Computed values

Q: What does r2SCAN+rVV10 give for Li2BaSrBi2 (#187)?
A: The atomic volume is 31 Å^3/atom.